DFT results

At the WC level, Rh3AsP (I212121) (remark: doubtful: it includes the strain energy of another functional's geometry) shows an energy of mixing ΔE_mix (reference states: Rh3P2 and Rh3As2, both in space group P-4m2) of 0.249 meV atom⁻¹.